formula & symmetry & theory & result \\
\hline
Mn₃Al₂B₂ & Cmmm, No. 65 & r²SCAN & mass per unit volume 5.22 g cm⁻³; signed distance to the hull of all other phases (positive above) 33 meV per atom; cohesive energy 4.53 eV atom⁻¹; total density of states (TDOS) at E_F 0.38 per eV per atom \\
Zn₆VO₄(PO₄)₃ & P1, No. 1 & r²SCAN & mass per unit volume 4.04 g cm⁻³; signed distance to the hull of all other phases (positive above) 12 meV per atom; cohesive energy 4.78 eV atom⁻¹ \\
Rb₂CrO₃ & C2/c, No. 15 & r²SCAN & mass per unit volume 4.41 g cm⁻³; signed distance to the hull of all other phases (positive above) 13 meV per atom; cohesive energy 4.26 eV atom⁻¹ \\
CsRb₂BP₂ & C2/c, No. 15 & r²SCAN+rVV10 & mass per unit volume 3.14 g cm⁻³; signed distance to the hull of all other phases (positive above) 1 meV per atom; cohesive energy 3.20 eV atom⁻¹ \\
Ba₃Lu₄O₉ & R3, No. 146 & r²SCAN+rVV10 & mass per unit volume 8.16 g cm⁻³; signed distance to the hull of all other phases (positive above) -7 meV per atom; cohesive energy 6.72 eV atom⁻¹ \\
YTaCo₄B₄ & P4/mmm, No. 123 & PBEsol & mass per unit volume 8.78 g cm⁻³; signed distance to the hull of all other phases (positive above) 35 meV per atom; total density of states (TDOS) at E_F 0.57 per eV per atom \\
La2MgTiO6 & P21/c & r²SCAN+rVV10 & mass per unit volume 6.12 g cm⁻³; signed distance to the hull of all other phases (positive above) -50 meV per atom; cohesive energy 6.86 eV atom⁻¹ \\
TaNbCu₂Al₂ & Amm2, No. 38 & r²SCAN & mass per unit volume 8.72 g cm⁻³; signed distance to the hull of all other phases (positive above) 37 meV per atom; cohesive energy 5.21 eV atom⁻¹; total density of states (TDOS) at E_F 0.45 per eV per atom \\
LiRu₆P₄ & P-6m2, No. 187 & r²SCAN & mass per unit volume 8.29 g cm⁻³; signed distance to the hull of all other phases (positive above) 22 meV per atom; cohesive energy 5.39 eV atom⁻¹; total density of states (TDOS) at E_F 0.44 per eV per atom \\
Ba₃ZnO & Pm-3m, No. 221 & r²SCAN & mass per unit volume 5.02 g cm⁻³; signed distance to the hull of all other phases (positive above) 58 meV per atom; cohesive energy 3.22 eV atom⁻¹; total density of states (TDOS) at E_F 0.51 per eV per atom \\
Zr₃Te₂S₄ & P3m1, No. 156 & rev-vdW-DF2 & mass per unit volume 4.87 g cm⁻³; signed distance to the hull of all other phases (positive above) 29 meV per atom; total density of states (TDOS) at E_F 0.25 per eV per atom \\
Ni3Rh5 & Cmmm & r²SCAN & mass per unit volume 11.22 g cm⁻³; signed distance to the hull of all other phases (positive above) 37 meV per atom; cohesive energy 5.11 eV atom⁻¹; total density of states (TDOS) at E_F 1.16 per eV per atom \\
Ni₃(PO₄)(P₂O₇) & P2₁/c, No. 14 & r²SCAN & mass per unit volume 3.83 g cm⁻³; signed distance to the hull of all other phases (positive above) 43 meV per atom; cohesive energy 5.15 eV atom⁻¹ \\
LuTa₃O₉ & P2₁/m, No. 11 & r²SCAN & mass per unit volume 9.07 g cm⁻³; signed distance to the hull of all other phases (positive above) 5 meV per atom; cohesive energy 7.42 eV atom⁻¹ \\
Pd5B3 & I4/mcm & r²SCAN & mass per unit volume 10.24 g cm⁻³; signed distance to the hull of all other phases (positive above) 243 meV per atom; cohesive energy 4.90 eV atom⁻¹; total density of states (TDOS) at E_F 0.40 per eV per atom \\
K₂CdIn₇ & P-4m2, No. 115 & r²SCAN & mass per unit volume 5.59 g cm⁻³; signed distance to the hull of all other phases (positive above) 11 meV per atom; cohesive energy 2.18 eV atom⁻¹; total density of states (TDOS) at E_F 0.36 per eV per atom \\